Computed values

HfCuSn (P63mc); DFT (r2SCAN); volume 18.3 A^3/atom
perovskite CaRhO3 (Pnma); DFT (r2SCAN); largest local moment 0.50 μB; magnetization 0.21 T; modulus of the electron spin polarization P(EF) 100 %; ferromagnetic stabilization energy relative to the lowest competing magnetic order 28 meV per magnetic atom
Ga2GeSe (I-42d), light: sun, lifetime: 1, gap: G0W0, bands: semilocal; G0W0 from r²SCAN, with r²SCAN's spin-orbit correction; calculated bandgap of the PV cell absorber 1.24 eV
K2Ca3Br8 (C2/m); GW (G0W0 from r²SCAN); calculated Eg 7.63 eV
wurtz-stannite Li2CdSiS4; hybrid DFT (HSE06); calculated Eg 3.87 eV; vs experimental value: band gap = 3.76 eV (orthorhombic)
InPS4 (I-4); DFT (r2SCAN); formation energy -0.49 eV per atom
Cu2HgGeSe2S2 (C2); r²SCAN+rVV10; shear modulus 26 GPa; E-modulus 69 GPa
Ge3Te2S (P-3m1); r²SCAN+rVV10; volume 23.8 A^3/atom